PBEsol on r2SCAN+rVV10 geometries run on unsupported (-111) nanosheet comprising 6 cationic layers of m-ZrO2 (P21/c), with 2 H2O taken up on each face, doped with 1 Ti for Zr per 44 Å² cell, dopants in the outermost cation layer (remark: not checked against measurements) finished: solution energy (taking up rutile TiO2 and giving off monoclinic ZrO2) = 0.213 eV per Ti